{"compound": "LiKSb2O6(11-20)", "space_group": "R3, no. 146", "method": "DD-RSH-CAM, with the vacuum from r²SCAN+rVV10", "E_vac − E_VBM (DD-RSH-CAM) [eV]": 8.30, "DD-RSH-CAM electron affinity [eV]": 4.34}